First-principles data

With r2SCAN, we obtain for rhombohedral SrHfS3 (R3c, rhombohedral) an E_above_hull of 51 meV atom⁻¹, a cohesive energy of 5.45 eV atom⁻¹, a ρ of 5.04 g cm⁻³ and a ΔH_f (incl. SOC) of -2.045 eV atom⁻¹.